{"formula": "antipolar orthorhombic (Pbca) ZrO2 with C on 3.12% of the anion sites and compensating vacancies on 3.12% of the O sites", "case": "stress-free, Zr32C2O60 cell", "xc": "DFT (LDA)", "remark": "not checked against measurements", "energy relative to the polar Pca21 phase [meV per formula unit]": -5.3}
{"formula": "monoclinic HfO2", "sg": "P21/c", "case": "Sr on Hf's site next to W on Hf's site, charge +1, spin 1/2, about C1 symmetry, nucleus: W with 7 O at 1.80 to 2.24 Å, part of the defect, 3.87 Å from the atom with the most spin", "xc": "hybrid DFT (HSE06)", "remark": "transition-metal guests' couplings missed their lab check; this charge is never the stable one; the PAW potential made test molecules' isotropic parts too large; the isotropic part lacks core polarization; in a test radical the isotropic part was over 25% off the all-electron value", "isotropic ¹⁸³W hyperfine coupling a [MHz]": -0.06}
{"formula": "non-polar orthorhombic (Pbcn) Hf0.5Zr0.5O2 with Se on 6.25% of the anion sites", "case": "fully relaxed Hf₁₆Zr₁₆O₆₀Se₄ supercell, one special quasi-random structure", "xc": "DFT (PBEsol)", "remark": "not checked against measurements", "energy relative to the polar Pca21 phase [meV per formula unit]": 11.4}
{"formula": "aqueous [Au(C3H2O4)(OH)]²⁻", "case": "linear, singlet, ligand bound by 1 carboxyl O; ligand, in any protonation state: malonate", "xc": "ωB97M-V/SMD//B3LYP-D4 with no outer waters", "intrinsic atomic orbital charge on Au [e]": 0.46, "intrinsic atomic orbital charge on the malonate ligand [e]": -1.76, "intrinsic atomic orbital charge on the hydroxide ligand [e]": -0.70, "intrinsic atomic orbital charge on the most positive H [e]": 0.378}
{"formula": "α-cristobalite SiO₂ (101) with silanol number αOH = 4.9 nm⁻² (single silanols)", "case": "O atom (in C10H10LaO3; bonded to 2 O) of the adsorbed product of the step O-La(C5H5)2* + O3 → O-La(C5H5)(C5H5O3)* (earlier: LaCp3 binds at O-H and loses Cp as CpH), 0.61 nm⁻² coverage", "xc": "HSE06 ΔSCF on r2SCAN+rVV10 geometries", "remark": "not checked against measurements; the product may have lower forms; less sure, as electrons probably drifted into a level that the hole pulls down", "core-level O 1s binding-energy shift (relative to O bonded to 2 O in gaseous O3) [eV]": -7.84}
{"formula": "Ru(101̄0) surface carrying 26.2 adsorbed fluorine atoms per nm², with no termination before adsorption", "case": "removal of one surface atom as RuF5(g), 0.92 nm² slab cell", "xc": "rev-vdW-DF2//r2SCAN+rVV10", "remark": "not checked against measurements; a rebuilt layer, which a real surface needn't reach; an upper bound; its electronic state is in doubt", "removal energy (at the easiest site found, with any ligands taken from the surface) [eV]": 2.08}
{"formula": "nickel disilicide", "sg": "Fm3̄m", "case": "substitutional iron impurity at the nickel site", "xc": "RPBE on r2SCAN geometries", "remark": "not checked against measurements", "solution energy (against bulk Fe and bulk Ni) [eV]": -0.53}
{"formula": "zircon-type hafnium silicate", "case": "substitutional titanium impurity at the hafnium site, spin state with total moment 0 μB for defect charge 0 and 1 μB for defect charge -1", "xc": "DD-r2SCAN", "mass-weighted displacement ΔQ between the charge states (0/-1) [amu^½ Å]": 1.58, "largest displacement of an atom between the charge states (0/-1) [Å]": 0.10}
{"formula": "manganese interstitial in amorphous Si₃N₄", "case": "total charge +2, EF halfway between the band edges, sample mean over cells with the metal at each cell's lowest-energy site", "xc": "DD-PBE0 on r2SCAN geometries", "remark": "not checked against measurements; a learned potential made the glass; the guest binds to a flaw of the glass in some cells; the glass settled further in some cells", "solution energy (against a free Mn atom) [eV]": -2.48}
{"formula": "an O vacancy with added 2 F near the interface of orthorhombic Hf0.5Zr0.5O2(100) on amorphous Al2O3", "case": "0.0 Å into the amorphous Al2O3 from interface 1", "xc": "HISS", "remark": "one site in one model; a lower structure may be missing; includes a wider rearrangement of the stack; not checked against measurements", "binding energy (positive if bound) relative to 2 free F atoms (charge +2 before and after) [eV]": 6.06, "binding energy (positive if bound) relative to 2 free F atoms (Fermi level at the VBM of orthorhombic Hf0.5Zr0.5O2) [eV]": 6.06}
{"formula": "reaction MoCp(CO)2(NO)* → Mo(cyclo[CCHCHCHCH])(CO)2(NO)* + H* on Mo(110) precovered with 9.1 NH per nm²", "case": "slab cell with a surface area of 1.75 nm²", "xc": "optB88-vdW//rev-vdW-DF2", "remark": "the same calculation in rev-vdW-DF2 missed its lab check on clean surfaces' barriers; the layer has a lower arrangement that the search missed; the barrier may be too high, as the path starts above the reactants' lowest state", "activation barrier from the adsorbed reactant [eV]": 2.20, "energy of the transition state relative to the gas-phase reactant [eV]": -2.80, "energy of the transition state less that on the clean surface, both relative to the gas [eV]": 1.12}
{"formula": "cubic calcium fluoride", "case": "oxygen–lanthanum complex (O_F–La_Ca), charge 0, C3v symmetry, local vibrational mode: the only one, mainly a stretch of La-O", "xc": "DFT (r2SCAN)", "share of the mode's kinetic energy (on the defect's O)": 0.77, "share of the mode's kinetic energy (on a La 2.18 Å from the defect's O)": 0.04, "angle of the motion from a ⟨111⟩ direction (for the defect's O) [degrees]": 0}
{"formula": "Si3≡Si• dangling bond near the HfSiO₄/Si(001) interface", "case": "0.6 Å into the Si from interface 1, the upper (001) face of Si against HfSiO4, total charge -1, reaction: Si-H + H in a bond of the channel → bare Si + H2", "xc": "DFT (r2SCAN)", "remark": "one path at one site in one model; the bonds that change differ from those named; the same calculation in HSE06 missed its lab check", "forward barrier [eV]": 0.82, "reverse barrier [eV]": 0.84, "reaction energy (final less initial state) [eV]": -0.02}
{"formula": "isolated Co adatom on 2 ML of pseudomorphic Pt on Ir(111)", "xc": "transition-state theory on r2SCAN+rVV10", "remark": "not checked against measurements; the added element's arrangement is assumed; only a scale, as the barrier is under 3 kT", "rate per path of hopping in the easiest direction (400 °C) [s⁻¹]": 1.5e+11}
{"formula": "monoclinic ZrO2", "sg": "P21/c", "case": "C on O's site next to Ge on Zr's site, charge +1, spin 1/2, on the O site with 4 Zr at a mean 2.21 Å, about C1 symmetry, nucleus: O with 3 Zr at 2.09 to 2.22 Å, 2.83 Å from the atom with the most spin", "xc": "r2SCAN on HSE06 geometries", "remark": "this charge is never the stable one; in a test radical the isotropic part was over 25% off the all-electron value", "isotropic ¹⁷O hyperfine coupling a [MHz]": -5.83, "axial ¹⁷O hyperfine coupling b (A∥ = a + 2b) [MHz]": -1.54}
{"formula": "amorphous In-Ga-Zn oxide (In:Ga:Zn = 1:1:4)", "case": "O atom (of those within 4 Å) whose 1s level changes most at an O vacancy (charge 0)", "xc": "HSE06 ΔSCF on r2SCAN geometries", "remark": "not checked against measurements; a learned potential made the glass; some sites may ionize in a larger cell; some sites include a lasting rearrangement of the glass", "core-level O 1s binding-energy shift (relative to its element's mean in the defect-free film, mean over the 3 sites where it's bonded to 1 In, 1 Ga and 2 Zn) [eV]": 0.09, "core-level O 1s binding-energy shift (relative to its element's mean in the defect-free film, mean over the 5 sites where it's bonded to 4 Zn) [eV]": -0.05}
{"formula": "gaseous Si(OMe)3(dmae)", "case": "name: (2-dimethylaminoethoxy)trimethoxysilane", "xc": "ωB97M-V//ωB97X-D3(BJ)", "N 2p share of the orbital emptied by vertical ionization [%]": 64, "H 1s share of the orbital emptied by vertical ionization [%]": 20, "C 2p share of the orbital emptied by vertical ionization [%]": 6, "O 2p share of the orbital emptied by vertical ionization [%]": 4, "root-mean-square radius of the orbital emptied by vertical ionization [Å]": 1.6}
{"formula": "an O vacancy holding one H in amorphous In-Si oxide (In:Si = 5:1)", "case": "mean over sites", "xc": "DD-PBE0", "remark": "a learned potential made the glass; not checked against measurements; some of its traps are shallow in r2SCAN, and may ionise in a larger cell; leaves out sites that trap nothing; at some sites another trap is over 1 eV lower", "transition level below conduction band (+1/-1) [eV]": -0.60, "transition level below conduction band (+1/-1, after any downhill hop at each charge) [eV]": -0.77}
{"formula": "a-InZnO (In:Zn = 5:1)", "case": "In atom (with a share of the trapped electrons; neighbours O at 2.13, 2.13, 2.23 and 2.33 Å; nearest metal In at 2.85 Å; 3.5 Å from the defect) at interstitial H (charge -1; as a hydroxyl; nearest metals Zn at 2.5 Å, In at 2.6 Å, In at 2.9 Å, In at 2.9 Å and In at 3.0 Å)", "xc": "HSE06 ΔSCF on r2SCAN geometries", "remark": "not checked against measurements; a learned potential made the glass; it may ionize in a larger cell; metals trap two of the electrons, and in HSE06 such forms are almost never as stable as charge +1; without the cell's charged background, about 0.2 eV higher per unit of positive charge", "core-level In 3d binding-energy shift (relative to its element's mean in the defect-free film) [eV]": -0.36}
{"formula": "polar orthorhombic (Pca21) ZrO2 with Y on 6.25% of the cation sites and W on 3.12% of the cation sites", "case": "stress-free, one quasi-random Zr29Y2WO64 cell", "xc": "r2SCAN+rVV10", "volume per cation site [Å³]": 34.12, "mean polar displacement of the anions from their fluorite sites [Å]": 0.284}
{"formula": "tungsten carbide", "sg": "P6̄m2", "case": "helium at an interstitial site, ground-state configuration, 3 W and 6 C around He, gaseous He as reservoir", "xc": "DFT (r2SCAN)", "remark": "not checked against measurements", "solution energy (without zero-point energy) [eV]": 5.34, "solution energy (with zero-point energy) [eV]": 5.47}
{"formula": "Sr adatom on a free-standing 1T-HfS₂ monolayer containing a single top-layer S vacancy", "case": "adsorption site on approach from below", "xc": "r2SCAN+rVV10", "Bader charge of Sr [e]": 1.57, "Hirshfeld moment of Sr [μB]": 0.04, "net spin moment [μB]": 2, "shortest Sr-S distance [Å]": 2.75}
{"formula": "substitutional titanium (Ti_Ga) near the interface in an amorphous Al₂O₃-on-InGaZnO₄ stack, both layers amorphous", "case": "5-coordinated site (all O) in amorphous InGaZnO₄, 0.5 Å away from interface 2", "xc": "hybrid DFT (HSE06)", "remark": "one site in one model; shallow levels aren't counted", "stable charge across the gap of amorphous InGaZnO4 [e]": 1}
{"formula": "hydroxyl-terminated α-Al₂O₃(0001) at a bridging OH coverage of 15.3 nm⁻²", "case": "C atom (bonded to 3 H and C; one of 6 alike) of intact adsorbed Al(iBu)3, 0.73 nm⁻² coverage", "xc": "r2SCAN on r2SCAN+rVV10 geometries", "Bader charge of C (ground state) [e]": 0.00, "Bader charge of C (with the core hole, counting its charge) [e]": -1.10, "adsorbate's gain of Bader electrons with the core hole (which overstates the charge transfer)": 0.07, "range of the initial-state C 1s shifts over the like atoms (highest less lowest) [eV]": 0.17}